[the study of a defect in HSE06 (with r2SCAN's lattice and size correction)] La2ZnHfO6 (P21/c), In on Zn's site: In's donor level below the conduction-band bottom, by HSE06 = 0.96 eV, defect's acceptor level by HSE06, above the valence-band top = 4.87 eV, defect's deepest level by HSE06, from the nearer band edge = 0.96 eV